Calculated properties

Task: estimate the r²SCAN result for a Sr_Hf center in m-HfO2.
Answer: metastable charge-state transition level (-1/-2) referenced to the VBM 0.44 eV